Calculated properties

| formula | system | theory | remark | ΔEB(O 1s, initial state) with respect to the pristine-film O average [eV] | initial-state O 1s core-level shift (CLS) from the same atom's binding energy in the pristine structure [eV] |
|---|---|---|---|---|---|
| amorphous In-Ga-Zn oxide (In:Ga:Zn = 2:1:3) | O atom (bonded to 2 Ga and 1 Zn; to 1 Ga and 2 Zn without the defect; 2.22 Å from the defect) at an O vacancy (charge +2; the missing O was bonded to 2 Ga and 2 Zn; nearest metals Ga at 2.1 Å, Zn at 2.2 Å, Zn at 2.4 Å, Ga at 2.4 Å and Zn at 3.2 Å) | r2SCAN | not checked against measurements; a learned potential made the glass; without the cell's charged background, about 0.2 eV higher per unit of positive charge; with the core hole its sign may differ | 0.26 | 0.49 |